Calculated properties

compound, system, functional, remark, nuclear quadrupole coupling constant C_Q of ⁶⁷Zn [MHz]
amorphous InGaZnO4 of low density (5.24 g/cm³), "Zn atom (bonded to 4 O at 1.89 to 2.02 Å), defect-free, quenched sample 3", HSE06 on r2SCAN geometries, such values missed their lab check; a learned potential made the glass, 22.5